Within HSE06, Ag3I2F (Cmcm) is found to have a computed band gap Eg of 2.63 eV.

Within HSE06, strontium selenide (P63/mmc) is found to have a computed band gap Eg of 3.29 eV. Experimentally, SrSe (NaCl type, Fm-3m) has a band gap of 3.81 eV (single crystal, 2 K, indirect, X conduction band to Gamma valence band).

RbSrVBr6 (P-31c) was studied in HSE06, where its computed band gap Eg equals 2.80 eV.

Within r2SCAN+rVV10, Cs2BaI2Cl2 (I4/mmm) is found to have a computed band gap Eg of 4.51 eV.

Within HSE06, MnRhIrO6 (P-31c) is found to have a computed band gap Eg of 0.00 eV.

Within HSE06, Na2ZnGaF8 (Cmmm) is found to have a computed band gap Eg of 1.71 eV.

AgScSn2Te4 (P2/m) was studied in HSE06, where its computed band gap Eg equals 0.14 eV.

CeEuTe6 (Amm2) was studied in HSE06, where its computed band gap Eg equals 0.00 eV.